Relaxed structures from a DFT study of a free-standing 1.07 nm diameter [2-1-10] nanowire of TaSi2 (P6222); 30 atoms per repeat

They can include metastable forms, forms that only their symmetry keeps from distorting, and reference structures, such as a clean host or a free molecule. Many lattices were held, and may come from another functional.

A wire (20 Si and 10 Ta atoms), relaxed in PBEsol:
30
Lattice="4.7827 0 0 0 21.7 0 0 -10.85 18.7928" pbc="T F F"
Si 2.636 1.546 5.863
Si 4.644 5.494 6.023
Si 2.341 9.235 5.995
Si 4.711 2.779 6.137
Si 2.445 6.778 6.063
Ta 2.214 4.144 6.152
Ta 4.754 8.16 6.31
Si 1.228 1.001 8
Si 3.606 4.662 8.232
Ta 3.667 9.948 8.189
Si 1.102 3.461 8.314
Ta 1.133 6.091 8.263
Si 3.456 7.435 8.329
Si 1.305 8.857 8.334
Ta 3.612 1.967 8.418
Si 1.232 7.408 10.443
Ta 1.387 2.073 10.484
Si 3.702 3.494 10.458
Si 1.125 4.728 10.469
Ta 3.559 6.085 10.457
Si 3.394 8.839 10.47
Ta 1.026 9.916 10.641
Si 3.824 1.045 10.93
Ta 2.343 3.996 12.528
Ta 4.73 8.115 12.485
Si 4.723 2.848 12.7
Si 4.723 5.448 12.731
Si 2.278 6.688 12.687
Si 2.382 9.163 12.805
Si 2.628 1.347 12.981

A wire (20 Si and 10 Ta atoms), relaxed in PBEsol:
30
Lattice="4.7827 0 0 0 21.7 0 0 -10.85 18.7928" pbc="T F F"
Si 2.231 1.386 5.832
Si 0.031 5.483 6.028
Si 2.389 9.184 5.981
Si 2.485 6.713 6.081
Si 0.031 2.834 6.166
Ta 2.379 4.032 6.227
Ta 0.035 8.144 6.306
Si 1.049 1.029 7.921
Ta 3.724 9.939 8.18
Si 1.108 3.501 8.34
Si 3.653 4.719 8.271
Ta 1.2 6.096 8.307
Si 3.519 7.428 8.331
Si 1.355 8.849 8.33
Ta 3.469 2.038 8.375
Ta 1.313 2.038 10.418
Si 3.675 3.501 10.453
Si 1.129 4.719 10.521
Ta 3.583 6.096 10.486
Si 1.263 7.428 10.462
Si 3.427 8.849 10.463
Ta 1.058 9.939 10.613
Si 3.734 1.029 10.872
Ta 4.748 8.143 12.487
Si 4.752 2.834 12.627
Ta 2.404 4.032 12.566
Si 2.298 6.713 12.712
Si 4.751 5.483 12.765
Si 2.394 9.184 12.812
Si 2.551 1.386 12.96

A wire (20 Si and 10 Ta atoms), relaxed in r2SCAN:
30
Lattice="4.7827 0 0 0 21.7 0 0 -10.85 18.7928" pbc="T F F"
Si 2.663 1.542 5.842
Si 4.619 5.504 6.017
Si 2.351 9.228 5.955
Si 4.704 2.759 6.136
Ta 2.191 4.153 6.138
Si 2.453 6.794 6.072
Ta 4.76 8.174 6.297
Si 1.253 0.996 7.992
Si 3.606 4.646 8.22
Si 1.096 3.457 8.304
Ta 1.129 6.089 8.26
Si 3.441 7.461 8.325
Si 1.3 8.865 8.313
Ta 3.645 9.979 8.253
Ta 3.633 1.946 8.423
Ta 3.553 6.076 10.433
Si 1.233 7.422 10.446
Ta 1.389 2.068 10.478
Si 3.709 3.49 10.455
Si 1.117 4.721 10.459
Si 3.39 8.833 10.494
Ta 1.038 9.939 10.587
Si 3.835 1.06 10.982
Ta 2.326 3.983 12.518
Ta 4.717 8.116 12.498
Si 4.707 2.858 12.708
Si 4.702 5.457 12.73
Si 2.282 6.675 12.67
Si 2.364 9.123 12.848
Si 2.704 1.334 13.039

A wire (20 Si and 10 Ta atoms, net moment 1 μB), relaxed in r2SCAN:
30
Lattice="4.7827 0 0 0 21.7 0 0 -10.85 18.7928" pbc="T F F"
Si 2.659 1.54 5.836
Si 4.617 5.504 6.014
Si 2.367 9.221 5.956
Si 4.701 2.756 6.137
Ta 2.187 4.154 6.14
Si 2.453 6.789 6.06
Ta 4.767 8.168 6.291
Si 1.257 0.997 7.984
Si 3.609 4.648 8.22
Si 1.099 3.458 8.306
Ta 1.128 6.095 8.255
Si 3.443 7.461 8.318
Si 1.306 8.858 8.304
Ta 3.653 9.983 8.277
Ta 3.634 1.949 8.428
Ta 3.553 6.083 10.436
Ta 1.395 2.072 10.478
Si 3.714 3.494 10.458
Si 1.117 4.724 10.456
Si 1.23 7.421 10.454
Si 3.382 8.822 10.503
Ta 1.029 9.941 10.569
Si 3.842 1.062 10.977
Ta 2.325 3.988 12.514
Ta 4.708 8.109 12.505
Si 4.706 2.867 12.72
Si 4.7 5.457 12.735
Si 2.276 6.673 12.681
Si 2.347 9.118 12.846
Si 2.704 1.337 13.031
